Calculated properties

compound; space group; method; remark; density [g/cm³]
Sr₃Sn₂Ge₂; Immm, No. 71; r²SCAN; -; 4.97
La₂NiIr₃Sb₄; P4̄m2, No. 115; r²SCAN; -; 10.7
Ag₂Rh₃O₈; C2/m, No. 12; r²SCAN; elastically unstable; 6.67
Pu3Pd4; R-3; r²SCAN; -; 12.8
In₆SnBi; P4/mmm, No. 123; r²SCAN; elastically unstable; 7.70
Ba₂Pt₂Al; R3̄m, No. 166; r2SCAN+rVV10; elastically unstable; 7.25
Ce₃AgGeS₇; P6₃, No. 173; r²SCAN; -; 5.01
CoC₄N₂H₄Cl₂; Cmmm, No. 65; r2SCAN+rVV10; -; 2.38
K₇SrGd₂B₁₅O₃₀; R32, No. 155; r²SCAN; -; 2.82
Ba₂NdRuO₆; C2/m, No. 12; r²SCAN; -; 6.65
CuMgSi₂O₆; C2/c, No. 15; r²SCAN; elastically unstable; 3.87
Mg₈Ag₂Al; Imm2, No. 44; r²SCAN; -; 3.21